DFT results

At the DFT (LDA) level, a neutral nitrogen vacancy (V_N) (site 2 of 3) in tetragonal ordered In0.6Al0.4N (space group I-4m2) (50-atom cell, from the pure elements) (remark: doubtful: it includes the strain energy of another functional's geometry) shows a formation enthalpy of 3.21 eV.
At the MACE-MPA-0 (machine-learned potential) level, a neutral Zn vacancy (site 3 of 7) in Zn7S4Te3 (space group R3m) (42-atom cell, from the pure elements) shows a formation enthalpy of 2.94 eV.
According to SevenNet-0 (machine-learned potential), a neutral W vacancy (site 2 of 3) in W3MoSSe7 (space group Pm) (24-atom cell, from the pure elements) (remark: doubtful: it includes the strain energy of another functional's geometry) has a formation enthalpy of 3.59 eV.
At the PET-OMAD-S (machine-learned potential) level, neutral iridium on the tantalum site (Ir_Ta) in tetragonal Ta2IrB2 (space group P4/mbm) (30-atom cell, from the pure elements) shows a formation enthalpy of 1.83 eV.